Q: What does SG4 give for Ag4InSn3Sb4 (space group Pm)?
A: The volume is 22.9 Å³ per atom.

Task: estimate the r2SCAN result for RbLiZnS2 (space group C2/c, No. 15).
Answer: volume 22.3 Å³ per atom